Calculated properties

formula  case  method  remark  result
head-to-tail 90° (101) domain wall in tetragonal PbTiO₃ containing a substitutional Nb_Ti defect  defect of charge +1 located at (0.5, 0.5, 0.5) in the paraelectric parent cell, one per 89 Å² of wall area  HSE06 on r2SCAN+rVV10 geometries  not checked against measurements; the periodic cell distorts the wall's potential step; uncorrected for its images' field, which can attract the wall  defect binding energy at the domain wall, where positive values favour binding 0.066 eV; magnitude of the defect energy difference between the two domains 0.003 eV
Ga replacing Zn at the 180° (112̄0) DW in wurtzite-phase ZnO  wall: armchair IDB, defect charge: +1, wall area per defect: 116 Å²  HSE06 on r2SCAN+rVV10 geometries  not checked against measurements; uncorrected for its images' field, which can attract the wall  defect binding energy at the domain wall, where positive values favour binding 0.030 eV; magnitude of the defect energy difference between the two domains 0.004 eV
Gd in place of Hf at the 180° domain wall on (010) in polar orthorhombic (Pca21) HfO2  with the tetragonal pattern kept and the polar layers in register, charge -1, defect at (0, 0, 0) of the non-polar parent's cell, one defect per 53 Å² of wall  HSE06 on r2SCAN+rVV10 geometries  not checked against measurements; uncorrected for its images' field, which can attract the wall  defect binding energy at the domain wall, where positive values favour binding 0.048 eV; magnitude of the defect energy difference between the two domains 0.002 eV
Sc substituting for Li at a (112̄0)-oriented 180° domain wall in R3c LiNbO₃  Y wall, defect charge +2 e, site (0.25, 0.25, 0.25) of the paraelectric rhombohedral parent cell, A_wall = 82 Å² per defect  LDA on r2SCAN+rVV10 geometries  not checked against measurements; uncorrected for its images' field, which can attract the wall  defect binding energy at the domain wall, where positive values favour binding 0.019 eV; magnitude of the defect energy difference between the two domains 0.002 eV
head-to-tail 90° (101) domain wall in tetragonal PbTiO₃ containing a substitutional Bi_Pb defect  defect of charge +1 located at (0, 0, 0) in the paraelectric parent cell, one per 89 Å² of wall area  r2SCAN+rVV10  not checked against measurements; the periodic cell distorts the wall's potential step; uncorrected for its images' field, which can attract the wall  defect binding energy at the domain wall, where positive values favour binding 0.073 eV; magnitude of the defect energy difference between the two domains 0.001 eV
Sc in place of Al at the 180° domain wall on (10-10) in wurtzite AlN  the zigzag inversion boundary IDB*, at +4% biaxial strain across the polar axis, charge 0, one defect per 94 Å² of wall  r2SCAN+rVV10  not checked against measurements  defect binding energy at the domain wall, where positive values favour binding 0.164 eV; magnitude of the defect energy difference between the two domains 0.000 eV
vacancy of O at the head-to-tail 90° domain wall on (101) in tetragonal PbTiO3  defect of charge +2 located at (0, 0.5, 0.5) in the paraelectric parent cell, one per 89 Å² of wall area  HSE06 on r2SCAN+rVV10 geometries  not checked against measurements; the periodic cell distorts the wall's potential step; uncorrected for its images' field, which can attract the wall  defect binding energy at the domain wall, where positive values favour binding 0.071 eV; magnitude of the defect energy difference between the two domains 0.294 eV
Y substituting for Hf at the 180° domain wall on (010) in ferroelectric orthorhombic (Pca2_1) Hf₀.₅Zr₀.₅O₂  with the tetragonal pattern reversed and the polar layers in register, which is locally Pbca, cations ordered in planes that alternate along c, at +1% biaxial strain across the polar axis, charge -1, defect at (0, 0, 0) of the non-polar parent's cell, one defect per 53 Å² of wall  HSE06 on r2SCAN+rVV10 geometries  not checked against measurements; uncorrected for its images' field, which can attract the wall  defect binding energy at the domain wall, where positive values favour binding 0.055 eV; magnitude of the defect energy difference between the two domains 0.001 eV
W substituting for Hf at the 180° domain wall on (010) in ferroelectric orthorhombic (Pca2_1) HfO₂  unflipped tetragonal distortion, zero polar-layer shift across the wall, q = +2, defect at x = 0, y = 0, z = 0 of the nonpolar parent cell, areal density 1/(53 Å²) on the wall  r2SCAN+rVV10  not checked against measurements; uncorrected for its images' field, which can attract the wall  defect binding energy at the domain wall, where positive values favour binding 0.629 eV; magnitude of the defect energy difference between the two domains 0.001 eV
Y_Al–O_N pair at the 180° (101̄0) domain wall in wurtzite AlN  zigzag-type inversion domain wall (IDB*), charge +1, defect occupying (0.333, 0.667, 0) and (0.333, 0.667, -0.5) of the non-polar reference cell, one per 93 Å² of wall  LDA on r2SCAN+rVV10 geometries  not checked against measurements; uncorrected for its images' field, which can attract the wall  defect binding energy at the domain wall, where positive values favour binding 0.004 eV; magnitude of the defect energy difference between the two domains 0.396 eV
Y in place of Zr at the 180° domain wall on (100) in polar orthorhombic (Pca21) ZrO2  with the tetragonal pattern kept and the polar layers in register, charge -1, defect at (0, 0, 0) of the non-polar parent's cell, one defect per 51 Å² of wall  PBEsol on r2SCAN+rVV10 geometries  not checked against measurements; the fixed cell favours places midway through a step; uncorrected for its images' field, which can attract the wall  defect binding energy at the domain wall, where positive values favour binding 0.055 eV
Fe in place of Ti paired with a vacancy of O at the head-to-tail 90° domain wall on (101) in tetragonal PbTiO3  charge +1, defect at (0.5, 0.5, 0.5) and (1, 0.5, 0.5) of the non-polar parent's cell, one defect per 89 Å² of wall  HSE06 on r2SCAN+rVV10 geometries  not checked against measurements; the periodic cell distorts the wall's potential step; uncorrected for its images' field, which can attract the wall  defect binding energy at the domain wall, where positive values favour binding 0.035 eV; magnitude of the defect energy difference between the two domains 0.590 eV
O-site vacancy at the (100)-plane 180° domain wall in Pca2₁ orthorhombic HfO₂  3-coordinate O site, defect at (0.25, 0.75, 0.25) of the nonpolar prototype cell, charge state 0, one per 51 Å² of a wall that preserves the tetragonal pattern and polar-layer registry  PBEsol on r2SCAN+rVV10 geometries  not checked against measurements; the fixed cell favours places midway through a step  defect binding energy at the domain wall, where positive values favour binding 0.084 eV
N substituting for O at the 180° domain wall on (010) in ferroelectric orthorhombic (Pca2_1) HfO₂  reversal of the tetragonal pattern with no offset of the polar layers, giving a local Pbca motif, -1 charge state, defect at (0.25, 0.25, 0.25) referred to the nonpolar parent lattice, oxygen site with 4-fold coordination, wall coverage of one defect per 53 Å²  PBEsol on r2SCAN+rVV10 geometries  not checked against measurements; uncorrected for its images' field, which can attract the wall  defect binding energy at the domain wall, where positive values favour binding 0.009 eV; magnitude of the defect energy difference between the two domains 0.000 eV
substitutional V on the Nb site at the 180° (112̄0) domain wall of LiNbO₃ (R3c)  Y wall, defect charge 0 e, site (0, 0, 0) of the paraelectric rhombohedral parent cell, A_wall = 82 Å² per defect  r2SCAN on r2SCAN+rVV10 geometries  not checked against measurements  defect binding energy at the domain wall, where positive values favour binding -0.019 eV; magnitude of the defect energy difference between the two domains 0.001 eV
F in place of O at the head-to-tail 90° domain wall on (101) in tetragonal PbTiO3  charge +1, defect at (0, 0.5, 0.5) of the non-polar parent's cell, one defect per 89 Å² of wall  r2SCAN+rVV10  not checked against measurements; the periodic cell distorts the wall's potential step; uncorrected for its images' field, which can attract the wall  defect binding energy at the domain wall, where positive values favour binding 0.032 eV; magnitude of the defect energy difference between the two domains 0.012 eV
Nb replacing Ga at the 180° (101̄0) DW in wurtzite-phase GaN  IDB* (zigzag) domain wall, total defect charge q = +2, one per 99 Å² of wall area  PBEsol on r2SCAN+rVV10 geometries  not checked against measurements; uncorrected for its images' field, which can attract the wall  defect binding energy at the domain wall, where positive values favour binding 0.200 eV; magnitude of the defect energy difference between the two domains 0.000 eV
Al_Zr–V_O pair at the 180° domain wall lying in the (100) plane of the polar o-phase (Pca2₁) of ZrO₂  with the tetragonal pattern reversed and the polar layers in register, charge +1, defect at (0, 0, 0) and (0.25, -0.25, 0.25) of the non-polar parent's cell, 3-fold O site, one defect per 51 Å² of wall  PBEsol on r2SCAN+rVV10 geometries  not checked against measurements; the defect changes its form as the wall passes; a layer can be half reversed, so the wall's places are only nominal; uncorrected for its images' field, which can attract the wall  defect binding energy at the domain wall, where positive values favour binding 0.952 eV
wz-GaN with V_N at the 180° DW on (101̄0)  IDB* (zigzag) domain wall, total defect charge q = +3, one per 99 Å² of wall area  LDA on r2SCAN+rVV10 geometries  not checked against measurements; one structure has almost no gap; uncorrected for its images' field, which can attract the wall  defect binding energy at the domain wall, where positive values favour binding 0.474 eV; magnitude of the defect energy difference between the two domains 0.000 eV
F substituting for O at the 180° domain wall on (010) in ferroelectric orthorhombic (Pca2_1) Hf₀.₅Zr₀.₅O₂  with the tetragonal pattern reversed and the polar layers in register, which is locally Pbca, cations ordered in planes that alternate along c, charge +1, defect at (0.25, 0.25, 0.25) of the non-polar parent's cell, 4-fold O site, one defect per 53 Å² of wall  HSE06 on r2SCAN+rVV10 geometries  not checked against measurements; uncorrected for its images' field, which can attract the wall  defect binding energy at the domain wall, where positive values favour binding 0.003 eV; magnitude of the defect energy difference between the two domains 0.006 eV
a vacancy of Al paired with O in place of N at the 180° domain wall on (21-30) in wurtzite AlN  an IDB* with a kink every 2½ cells, whose step moves those kinks, charge -2, defect at (0.333, 0.667, 0) and (-0.333, 0.333, 0) of the non-polar parent's cell, one defect per 82 Å² of wall  HSE06 on r2SCAN+rVV10 geometries  not checked against measurements; uncorrected for its images' field, which can attract the wall  defect binding energy at the domain wall, where positive values favour binding 0.573 eV; magnitude of the defect energy difference between the two domains 0.000 eV
Ca replacing Al at the 180° (112̄0) DW in wurtzite-phase AlN  wall: armchair IDB, defect charge: -1, wall area per defect: 107 Å²  PBEsol on r2SCAN+rVV10 geometries  not checked against measurements; uncorrected for its images' field, which can attract the wall  defect binding energy at the domain wall, where positive values favour binding 0.049 eV; magnitude of the defect energy difference between the two domains 0.000 eV
vacancy of Li at the 180° domain wall on (11-20) in R3c LiTaO3  Y wall, defect charge -1 e, site (0.25, 0.25, 0.25) of the paraelectric rhombohedral parent cell, A_wall = 81 Å² per defect  r2SCAN+rVV10  not checked against measurements; uncorrected for its images' field, which can attract the wall  defect binding energy at the domain wall, where positive values favour binding 0.065 eV; magnitude of the defect energy difference between the two domains 0.000 eV
Sc substituting for Hf at the 180° domain wall on (010) in ferroelectric orthorhombic (Pca2_1) HfO₂  unflipped tetragonal distortion, zero polar-layer shift across the wall, q = -1, defect at x = 0, y = 0, z = 0 of the nonpolar parent cell, areal density 1/(53 Å²) on the wall  HSE06 on r2SCAN+rVV10 geometries  not checked against measurements; uncorrected for its images' field, which can attract the wall  defect binding energy at the domain wall, where positive values favour binding 0.001 eV; magnitude of the defect energy difference between the two domains 0.001 eV
Sn in place of Ti at the 180° domain wall on (100) in tetragonal BaTiO3  with a and b clamped to SrTiO3, charge 0, defect at (0.5, 0.5, 0.5) of the non-polar parent's cell, one defect per 65 Å² of wall  PBEsol on r2SCAN+rVV10 geometries  not checked against measurements; the defect partly reverses its neighbours  defect binding energy at the domain wall, where positive values favour binding 0.035 eV; magnitude of the defect energy difference between the two domains 0.001 eV
head-to-tail 90° (101) domain wall in tetragonal PbTiO₃ containing a substitutional In_Ti defect  defect of charge -1 located at (0.5, 0.5, 0.5) in the paraelectric parent cell, one per 89 Å² of wall area  LDA on r2SCAN+rVV10 geometries  not checked against measurements; the periodic cell distorts the wall's potential step; uncorrected for its images' field, which can attract the wall  defect binding energy at the domain wall, where positive values favour binding 0.105 eV; magnitude of the defect energy difference between the two domains 0.002 eV
a vacancy of O at the 180° domain wall on (21-30) in wurtzite ZnO  an IDB* with a kink every 2½ cells, whose step moves those kinks, charge +2, one defect per 89 Å² of wall  PBEsol on r2SCAN+rVV10 geometries  not checked against measurements; uncorrected for its images' field, which can attract the wall  defect binding energy at the domain wall, where positive values favour binding 0.234 eV; magnitude of the defect energy difference between the two domains 0.000 eV
Gd_Hf–V_O pair at the 180° domain wall lying in the (010) plane of the polar o-phase (Pca2₁) of Hf₀.₅Zr₀.₅O₂  with the tetragonal pattern reversed and the polar layers in register, which is locally Pbca, cations ordered in planes that alternate along c, charge +1, defect at (0, 0, 0) and (0.25, -0.25, -0.25) of the non-polar parent's cell, 3-fold O site, one defect per 53 Å² of wall  HSE06 on r2SCAN+rVV10 geometries  not checked against measurements; the defect partly reverses its neighbours; the defect changes its form as the wall passes; a layer can be half reversed, so the wall's places are only nominal; the defect's form is only metastable; uncorrected for its images' field, which can attract the wall  defect binding energy at the domain wall, where positive values favour binding -0.062 eV
Zr in place of Ti at the head-to-tail 90° domain wall on (101) in tetragonal PbTiO3  charge 0, defect at (0.5, 0.5, 0.5) of the non-polar parent's cell, one defect per 89 Å² of wall  LDA on r2SCAN+rVV10 geometries  not checked against measurements  defect binding energy at the domain wall, where positive values favour binding 0.138 eV; magnitude of the defect energy difference between the two domains 0.007 eV
proton bound to O at the 180° domain wall on (100) in tetragonal PbTiO3  a and b fixed to the SrTiO₃ lattice, q = +1, defect site (0, 0.5, 0.5) in the paraelectric reference cell, 65 Å² of wall per defect  HSE06 on r2SCAN+rVV10 geometries  not checked against measurements; uncorrected for its images' field, which can attract the wall  defect binding energy at the domain wall, where positive values favour binding 0.221 eV; magnitude of the defect energy difference between the two domains 0.007 eV
Si replacing Al at the 180° (101̄0) DW in wurtzite-phase AlN  zigzag IDB* under +4% biaxial strain normal to the polar axis, one defect in charge state +1 per 94 Å² of boundary  LDA on r2SCAN+rVV10 geometries  not checked against measurements; uncorrected for its images' field, which can attract the wall  defect binding energy at the domain wall, where positive values favour binding 0.061 eV; magnitude of the defect energy difference between the two domains 0.000 eV
Be replacing Al at the 180° (112̄0) DW in wurtzite-phase AlN  wall: armchair IDB, defect charge: -1, wall area per defect: 107 Å²  r2SCAN on r2SCAN+rVV10 geometries  not checked against measurements; uncorrected for its images' field, which can attract the wall  defect binding energy at the domain wall, where positive values favour binding 0.128 eV; magnitude of the defect energy difference between the two domains 0.000 eV